Calculated properties

r²SCAN ΔSCF on r²SCAN+rVV10 geometries run on bare wurtzite ZnO(10-10), surface Zn atom (bonded to 3 O, and to F of the adsorbate; level with the adsorbate-free surface's top heavy atom) beside intact adsorbed MoF6, coverage 0.75 per nm² (remark: its lab check passed, but had no case like this; at best metastable, as a reacted form is lower; a bond of the surface opens) finished: zinc 2p3/2 core-electron binding energy shift (ΔCEBE) from the same level in the substrate = 0.76 eV, initial-state Zn 2p3/2 chemical shift referenced to the substrate signal = 0.47 eV, final-state contribution to the Zn 2p3/2 core-level shift relative to the substrate peak = 0.29 eV